Computed values

According to BLYP+D3, a Cu atom occupying a Si lattice site (Cu_{Si}) (site 2 of 3) in HP2-SiS2 (P21/c) (substitution level 1/12) (remark: doubtful) has a net spin magnetization integrated over the cell of 0.110 μB and a largest on-site spin moment of 0.032 μB.